the aqueous conversion of [Ba(C2H4O7P2)(H2O)4]²⁻ (capped trigonal prismatic, singlet, ligand bound by 3 phosphoryl O, protonated at alcohol O) to [Ba(C2H4O7P2)(H2O)6]²⁻ (dodecahedral, singlet, ligand bound by 2 phosphoryl O, protonated at alcohol O) (balanced by liquid water; ligand, in any protonation state: 1-hydroxyethane-1,1-diphosphonate) was studied in ωB97M-V/SMD//B3LYP-D4 with 12 explicit outer waters and a learned potential's vibrations (remark: not checked against measurements; unsure by about 10 kJ/mol), where its ΔG° at 25 °C equals 13.0 kJ/mol. Ti on Y's site in cubic Y2O3 (Ia-3) (charge +2, spin 1/2, on the Y site with 6 O at a mean 2.28 Å, about C1 symmetry, nucleus: O with 1 Ti at 1.94 Å and 3 Y at 2.41 to 2.51 Å, 2.98 Å from the atom with the most spin) was studied in HSE06, where its p-projected spin magnetization within the atom's PAW sphere equals 0.027 electrons. The silicon–oxygen complex (Si_Hf–Oᵢ) in ordered Hf₀.₅Zr₀.₅O₂ (Pc, No. 7) (polar orthorhombic phase, Hf and Zr in alternate (001) planes, charge -2, at a 3-fold site of O, C1 symmetry, local vibrational mode: the 3rd highest of 3 found about its light atoms, mostly of atoms other than the defect's O and Si) was studied in r²SCAN (remark: its lab check passed, but had no case like this; may lie within the host's longitudinal optical band), where its vibrational frequency in the harmonic approximation equals 819 cm^-1, its harmonic wavenumber for ²⁸Si → ³⁰Si isotopic substitution at the Si atom of the defect equals 818 cm^-1 and its ω_harm (¹⁶O → ¹⁸O at an O 2.44 Å from the defect O) equals 806 cm^-1. Within rev-vdW-DF2, atomic H adsorbed on Si-terminated tetragonal WSi2(112) precovered with 6.4 Br per nm² (1.24 nm² cell) (remark: the surface itself rearranges; the layer rearranges into a lower form than its reference; the layer has a lower arrangement that the search missed) is found to have a closest H(ads)–W(surf) contact of 1.75 Å. Within PBEsol on rescaled r2SCAN geometries, a free-standing 0.47 nm diameter [100] nanowire of ScAl (Pm-3m) (3 atoms per repeat, as Al2Sc, 300 K, current along the wire) (remark: not checked against measurements; the relaxation wasn't fully converged) is found to have a ballistic conductance Gb of 2.63 G₀, a G_ballistic/A of 1.21 ×10¹⁵ S/m², a ballistic conductance per area normalized to the bulk value of 3.26, a conductivity relative to bulk at the same constant relaxation time of 3.36 and a majority-spin ballistic conductance fraction G_maj/(G_maj + G_min) of 62 %. Within HSE06 on r2SCAN geometries, an O atom (bonded to 2 In and 2 Zn; 3.53 Å from the defect) at an O vacancy (charge +2; the missing O was bonded to 1 In and 2 Zn; nearest metals Zn at 2.0 Å, In at 2.1 Å, Zn at 2.4 Å, Zn at 3.4 Å and Zn at 3.4 Å) in amorphous In-Zn oxide (In:Zn = 1:1) (remark: such values missed their lab check; a learned potential made the glass; includes a lasting rearrangement of the glass) is found to have a C_Q (e²qQ/h) of ¹⁷O of -3.40 MHz. Tungsten substituting for hafnium in HfO₂ (hafnium(IV) oxide) (Pca2₁, No. 29) (net spin 2 μB at charge -2 and 1 μB at charge -3) was studied in r²SCAN (remark: one charge is never the lowest (negative U); this method missed its lab check), where its (-3/-2) charge transition level above the VBM equals 4.26 eV and its (-3/-2) charge transition level below the CBM equals 0.68 eV. Niobium substituting for antimony in BiSbTe₃ (P2/m, No. 10) (an ordered alloy, with the pure elements as reservoirs) was studied in r2SCAN+rVV10 with HSE06 band edges (remark: an unsure finite-size correction; not checked against measurements), where its formation energy (EF = Eg/2) equals -0.11 eV and its equilibrium charge state for a mid-gap Fermi level equals 1 e. An interstitial gold atom in C-type lanthanum sesquioxide was studied in r²SCAN (remark: this charge state isn't settled), where its QTAIM charge of the Au atom with the defect in the +5 charge state equals 1.46 e, its QTAIM charge of the Au atom with the defect in the +4 charge state equals 1.06 e, its QTAIM charge of the Au atom with the defect in the -2 charge state equals -0.69 e and its QTAIM charge of the Au atom with the defect in the -3 charge state equals -0.70 e. Within rev-vdW-DF2 with HSE06 band edges, an interstitial platinum atom in CuAu-ordered Ga₀.₅Al₀.₅As (P4̄m2, No. 115) (an ordered alloy, with the pure elements as reservoirs) (remark: a lower state may be missing; not checked against measurements) is found to have a formation energy (EF = Eg/2) of 1.63 eV and an equilibrium charge state for a mid-gap Fermi level of 0.00 e. the gas-phase ligand exchange Pt(CH3)2(cod) + TiCl4 → Pt(CH3)(cod)Cl + Ti(CH3)Cl3 (cod: 1,5-cyclooctadiene) was studied in transition-state theory with Eckart tunneling on r2SCAN-D4//ωB97X-D3(BJ) (remark: not checked against measurements), where its log10 k at 100 °C (high-pressure limit, k in cm³ molecule⁻¹ s⁻¹) equals -26.8, its log10 k at 200 °C (high-pressure limit, k in cm³ molecule⁻¹ s⁻¹) equals -24.6, its log10 k at 300 °C (high-pressure limit, k in cm³ molecule⁻¹ s⁻¹) equals -23.1 and its log10 k at 400 °C (high-pressure limit, k in cm³ molecule⁻¹ s⁻¹) equals -22.0. Within RPBE//r2SCAN+rVV10, the etch step (*Si)(*SiF)SiF2 + F2(g) → (*Si)SiF3 + *SiF2 (F2 breaking the Si-Si chain bond; once the site has reacted with 1 F2) on Si(110), with one F on each top Si atom (1.25 nm² cell) (remark: not checked against measurements; a ligand bridges two atoms, which the equation doesn't show; the molecule's second half may instead land elsewhere or escape) is found to have a reaction energy ΔEr (product relative to isolated reactants) of -5.76 eV. Within RPBE//rev-vdW-DF2, RhCl3 adsorbed on the mixed aluminum/rhodium-terminated (110) face of RhAl already covered with 5.9 chlorine atoms per square nanometer (periodic surface cell of 1.01 square nanometres) (remark: the same calculation in rev-vdW-DF2 missed its lab check on clean surfaces; an adsorbed state may be short-lived) is found to have a binding energy to the surface (negative if bound) of -1.18 eV. Within r2SCAN+rVV10, the etch step (*Si)GeF3 + HF(g) → *SiH + GeF4(g) (HF breaking the last Ge-Si back bond; once the site has reacted with 2 HF) on (100) surface of Si₀.₅Ge₀.₅ in the 2×1 reconstruction with one H at each end of every dimer (at the Ge that starts bonded to F at 1.73, F at 1.75, F at 1.75 and Si at 2.39 Å, whose 2.39 Å bond breaks, 1.22 nm² cell) (remark: this method missed its lab check on barriers; one random arrangement of the alloy) is found to have an intrinsic activation barrier (referenced to the adsorbed reactants) of 2.09 eV and an E(TS) − E(separated reactants) of 1.63 eV. The reaction B-O + H2 → B-H + H-O of one molecule with one B-O bond in borosilicate glass with four B to 15 Si (modelled as Si30B8O72) (at one 1.38 Å bond picked for a low product, with the attacked B bonded to 3 O, and the leaving O to 2 B at an angle of 130° to the bond) was studied in rev-vdW-DF2 on r2SCAN+rVV10 geometries (remark: the same calculation in r2SCAN+rVV10 missed its lab check on reaction energies; the glass is a bond-switching model), where its energy of the product minus that of the free molecule plus the empty glass equals 0.36 eV. the aqueous reaction CH3C(O)OOH + H12OSi6 (SMILES O[SiH]1[SiH2][SiH2][SiH2][SiH2][SiH2]1) → CH3COOH + H12O2Si6 (SMILES O[SiH]1O[SiH2][SiH2][SiH2][SiH2][SiH2]1) (undissociated molecules at 1 mol/L in pure water, no explicit solvent) was studied in ωB97M-V/C-PCM//B3LYP-D4 (remark: checked against only a few measurements), where its reaction Gibbs energy ΔrG at 25 °C equals -516.9 kJ/mol.